missing O atom near the interface of amorphous SiO2 with amorphous InGaZnO4, atomistic model 2 (a-InGaZnO4 side of interface 1, d = 6.6 Å) was studied in HSE06 (remark: one site in one model; one charge is only metastable; the defect moves or rebonds away from this site; a lower structure may be missing; this method missed its lab check), where its (+2/+1) charge transition level above the a-InGaZnO4 VBM equals 5.63 eV and its (+2/0) charge transition level above the a-InGaZnO4 VBM equals 3.80 eV.
N on O's site near the interface of amorphous Al2O3 on amorphous InGaZnO4 (6.5 Å into the amorphous InGaZnO4 from interface 1) was studied in HSE06 (remark: one site in one model; a metastable level; the glass itself may hold the carrier; includes a wider rearrangement of the stack; a lower state of another sort isn't counted; an unsure charge correction; its depth differs with its charge; this method missed its lab check), where its (+6/+5) charge transition level above the a-InGaZnO4 VBM equals 0.39 eV and its (+5/+4) charge transition level above the a-InGaZnO4 VBM equals 2.18 eV.